Computed values

Task: estimate the BLYP result for a Pt dopant on a Pd site in TaPdCu4 intermetallic (No. 216) (1 of 4 replaced).
Answer: density of states within about 0.4 eV of the Fermi energy 0.453 states/eV per atom

Task: estimate the HSE06 hybrid DFT result for a nanosheet of ZnBi2F12 (zinc bismuth fluoride).
Answer: electron affinity (EA) 7.77 eV

Q: What does GGA-PBEsol give for the neutral N self-interstitial in MgZr3N (magnesium zirconium nitride) (No. 63) (pure-element reservoirs, 30-atom supercell)?
A: The ΔE_f is -2.93 eV.

Q: What does HSE06 hybrid DFT give for Pt6Cu8SnPb intermetallic (No. 2) (remark: doubtful: it includes the strain energy of another functional's geometry)?
A: The E_mix (ref. Pt3Cu4Sn and Pt3Cu4Pb, both C2/m) is 1.066 meV atom⁻¹.